TM predicts that Bi$_{4}$I$_{2}$O$_{8}$ScYb (I4/mmm, tetragonal) (remark: doubtful: it includes the strain energy of another functional's geometry) has a ΔE$_{mix}$ vs. P4/mmm YbBi$_{2}$O$_{4}$I and P4/mmm ScBi$_{2}$O$_{4}$I of -7.560 meV/atom.